ScTa3Re2 (space group Imm2) by DFT (PBE) -> density of states within about 0.4 eV of the Fermi level 0.470 states/eV per atom
V12CdHgGe2 (space group Fm-3) by r2SCAN meta-GGA (remark: doubtful) -> density of states within about 0.4 eV of the Fermi level 1.308 states/eV per atom
monoclinic ordered W$_{0.5}$Mo$_{0.5}$Si$_{2}$ (space group No. 11), Al at the Si position (AlSi) (next to 2 Mo, 5 Si and 3 W), substituted fraction x = 1/16 by revPBE (remark: doubtful) -> density of states within about 0.4 eV of the Fermi level 0.177 states/eV per atom
hexagonal CaCuP (space group No. 194) by vdW-DF2 (remark: doubtful: the average over energy may be far from the value at the Fermi level itself, and can even change the other way) -> density of states within about 0.4 eV of the Fermi level 0.176 states/eV per atom
trigonal WMo$_{2}$ (space group No. 164), Zr at the W position (ZrW), 16.7% Zr doping by DFT (PBEsol) -> density of states within about 0.4 eV of the Fermi level 0.531 states/eV per atom
hexagonal NbWS$_{4}$ (space group No. 187) by optB88-vdW (remark: doubtful: the average over energy may be far from the value at the Fermi level itself, and can even change the other way) -> density of states within about 0.4 eV of the Fermi level 0.370 states/eV per atom
α-titanium trichloride, Sn at the Ti position (SnTi), 25% Sn doping by r2SCAN+D3(BJ) -> density of states within about 0.4 eV of the Fermi level 0.276 states/eV per atom, spin polarisation near the Fermi level 66.05 %, net spin moment of the cell 2 μB, largest spin moment on one atom 0.900 μB
monoclinic PtNi$_{3}$Si$_{4}$ (space group No. 6), Au at the Ni position (AuNi) (site 2 of 3), 16.7% Au doping by r2SCAN meta-GGA -> density of states within about 0.4 eV of the Fermi level 0.291 states/eV per atom
CoNi4Si10 (space group Immm), neutral Si vacancy (next to 4 Ni), 30-atom cell by DFT (PBE) -> density of states within about 0.4 eV of the Fermi level 0.245 states/eV per atom
orthorhombic platinum silicide, (010) surface, 7.3 Å thin film by DFT (PBEsol) -> density of states within about 0.4 eV of the Fermi level 0.398 states/eV per atom
trigonal Ge$_{2}$SbAuTe$_{5}$ (space group No. 156), Al at the Ge position (AlGe) (site 1 of 2), substituted fraction x = 1/8 by optB88-vdW -> density of states within about 0.4 eV of the Fermi level 0.492 states/eV per atom
TaZrS4 (space group P2/m), neutral S vacancy (next to 1 Ta and 2 Zr), 24-atom cell by PBE+D3(BJ) -> density of states within about 0.4 eV of the Fermi level 0.458 states/eV per atom
hexagonal Nb$_{3}$CN$_{2}$ (space group No. 187), neutral C-on-N antisite defect (CN), 24-atom simulation cell by rev-vdW-DF2 -> density of states within about 0.4 eV of the Fermi level 0.435 states/eV per atom
hexagonal ScZnSi (space group No. 187), As at the Si position (AsSi), substituted fraction x = 1/12 by r2SCAN meta-GGA -> density of states within about 0.4 eV of the Fermi level 0.410 states/eV per atom
hexagonal NbWSe$_{4}$ (space group No. 187), In at the W position (InW), substituted fraction x = 1/4 by GFN1-xTB (tight binding) (remark: doubtful: it relaxed to a cell whose proportions differ from the given one's by over 8%) -> density of states within about 0.4 eV of the Fermi level 0.793 states/eV per atom
GeSiCSn (space group Pm), neutral Si interstitial, 24-atom cell by vdW-DF-cx -> density of states within about 0.4 eV of the Fermi level 0.220 states/eV per atom
orthorhombic TiRu$_{2}$GeO$_{8}$ (space group No. 71) by DFT (PBE) -> density of states within about 0.4 eV of the Fermi level 0.496 states/eV per atom, spin polarisation near the Fermi level -3.60 %, largest spin moment on one atom 0.738 μB, energy of mixing from TiRu3O8 and TiGe3O8 in the Immm structure 60.96 meV/atom
monoclinic Cu$_{5}$Al$_{3}$ (space group No. 12) by SCAN (remark: doubtful: it relaxed to a cell whose proportions differ from the given one's by over 8%) -> density of states within about 0.4 eV of the Fermi level 0.270 states/eV per atom
FePt4Co2Ni (space group P-4m2) by WC -> density of states within about 0.4 eV of the Fermi level 1.109 states/eV per atom, spin polarisation near the Fermi level -41.70 %, largest spin moment on one atom 2.938 μB
Ag5Pb2O6 (space group P-31m) by DFT (PBEsol) -> density of states within about 0.4 eV of the Fermi level 0.110 states/eV per atom
tetragonal ditungsten boride (space group No. 140), Ta at the W position (TaW), substituted fraction x = 1/16 by DFT-LDA -> density of states within about 0.4 eV of the Fermi level 0.530 states/eV per atom
rutile molybdenum dioxide (space group No. 136), neutral H interstitial (H$_{i}$), 24-atom simulation cell by DFT (PBE) (remark: doubtful) -> density of states within about 0.4 eV of the Fermi level 0.948 states/eV per atom, spin polarisation near the Fermi level 1.69 %, net spin moment of the cell 3.967 μB, largest spin moment on one atom 1.562 μB
orthorhombic VSn$_{2}$ (space group No. 70) by DFT-LDA -> density of states within about 0.4 eV of the Fermi level 0.667 states/eV per atom
LaY3Se4 (space group Pm-3m) by vdW-DF -> density of states within about 0.4 eV of the Fermi level 0.581 states/eV per atom, highest zone-centre vibration of the computed cell 207.6 cm⁻¹, energy of mixing from LaSe and YSe in the Fm-3m structure 35.43 meV/atom
cubic Lu$_{3}$ScS$_{4}$ (space group No. 221) by DFT (PBEsol) -> density of states within about 0.4 eV of the Fermi level 0.450 states/eV per atom
SnPt3S2Se6 (space group P3m1) by GFN1-xTB (tight binding) -> density of states within about 0.4 eV of the Fermi level 0.207 states/eV per atom
cubic CsBa$_{3}$ (space group No. 225) by DFT (PBEsol) -> density of states within about 0.4 eV of the Fermi level 1.637 states/eV per atom, shear modulus (Hill average) 2.60 GPa, Young's modulus (Hill average) 6.85 GPa, energy of mixing from Ba and Cs in the Im-3m structure 160.8 meV/atom, Poisson's ratio (Hill average) 0.320
monoclinic ordered Si$_{0.5}$Ge$_{0.125}$Sn$_{0.375}$ (space group No. 8) by DFT-LDA -> density of states within about 0.4 eV of the Fermi level 0.067 states/eV per atom
Sc3SnC (space group Pm-3m) by LAK -> density of states within about 0.4 eV of the Fermi level 0.403 states/eV per atom
hexagonal HfNb$_{2}$Mo$_{3}$N$_{6}$ (space group No. 189) by optB88-vdW -> density of states within about 0.4 eV of the Fermi level 0.355 states/eV per atom
hexagonal TiMoCS (space group No. 187), P at the S position (PS) (next to 6 Mo), 25% P doping by r2SCAN meta-GGA -> density of states within about 0.4 eV of the Fermi level 0.465 states/eV per atom
trigonal HfTaSe$_{4}$ (space group No. 164) by r2SCAN+rVV10 -> density of states within about 0.4 eV of the Fermi level 0.327 states/eV per atom